First-principles data

MnSrP2 (space group P21/m, no. 11) | DFT-r2SCAN | ΔEf: -0.9 eV per atom
Sc2Ni2Sn (space group P4/mbm) | DFT-r2SCAN | ΔEf: -0.6 eV per atom
Nb4YN5 (space group R-3m, no. 166) | DFT-r2SCAN | ΔEf: -1.4 eV per atom
Mo2LuLiO8 (space group P2, no. 3) | DFT-r2SCAN | ΔEf: -2.6 eV per atom
ordered ReSe1.5S0.5 (space group P-1, no. 2) | r2SCAN+rVV10 | ΔEf: -0.5 eV per atom
Mn5As2Te2 (space group P-3m1, no. 164) | r2SCAN+rVV10 | ΔEf: -0.5 eV per atom
Ni3EuCa2Si3 (space group P-62m, no. 189) | DFT-PBE | ΔEf: -0.5 eV per atom
LiCoPO4F (space group P-1, no. 2) | DFT-r2SCAN | ΔEf: -2.2 eV per atom
TaSiAs (space group P4/nmm, no. 129) | r2SCAN+rVV10 | ΔEf: -0.6 eV per atom
fluorite-type chromium dihydride | DFT-PBE | ΔEf: 0.0 eV per atom
BeZnGe2N4 (space group Pm, no. 6) | r2SCANh | ΔEf: -0.5 eV per atom
TiFe3CuS4 (space group P-43m, no. 215) | DFT-r2SCAN | ΔEf: -0.6 eV per atom
BeNa2B2O5 (space group C2/c, no. 15) | r2SCAN+rVV10 | ΔEf: -2.6 eV per atom
Al2ZrSc3Si4 (space group Amm2, no. 38) | DFT-r2SCAN | ΔEf: -0.7 eV per atom
CaCo2 (space group Fd-3m) | DFT-r2SCAN | ΔEf: 0.2 eV per atom
VLi2Sb (space group I4/mmm, no. 139) | DFT-PBE | ΔEf: 0.0 eV per atom
LaBaLiTe3 (space group Cmcm, no. 63) | DFT-PBE | ΔEf: -1.5 eV per atom
GdTl4Te3 (space group I4/mcm, no. 140) | r2SCAN+rVV10 | ΔEf: -0.6 eV per atom
OsZrGe (space group P-62m, no. 189) | DFT-r2SCAN | ΔEf: -0.7 eV per atom
Th2ScPS4 (space group Pmc21, no. 26) | DFT-r2SCAN | ΔEf: -2.1 eV per atom
CsBeAuS2 (space group Cmme) | DFT-r2SCAN | ΔEf: -1.0 eV per atom
BeY2Ca2N4 (space group I4/mmm, no. 139) | DFT-r2SCAN | ΔEf: -1.5 eV per atom
Sr2Se2O7 (space group P-1, no. 2) | r2SCANh | ΔEf: -1.9 eV per atom
lead(II) oxide (space group P213, no. 198) | DFT-r2SCAN | ΔEf: -1.2 eV per atom [experimental value: PbO (α, red, tetragonal, P4/nmm): formation enthalpy = -218.99 kJ/mol (298.15 K)]